Computed values

compound & symmetry & method & result \\
\hline
KMnAs & P4/nmm & r²SCAN+rVV10 & K phonon band center 125 cm^-1; Mn phonon band center 165 cm^-1; As phonon band center 146 cm^-1 \\
Bi2WO4(TeO3)2 & C2/c & r²SCAN+rVV10 & average on-site IFC (Bi) 168 N/m; average on-site IFC (W) 765 N/m; average on-site IFC (Te) 444 N/m; average on-site IFC (O) 208 N/m \\